Simulation summary

1. Mg2Mo3O8 [P63mc], neutral O vacancy (next to 2 Mg and 2 Mo), 26-atom cell: DFT (PBEsol) mean radial displacement of the defect's first coordination shell (positive outward) -0.034 Å, displacement d_max of the most displaced host atom 0.205 Å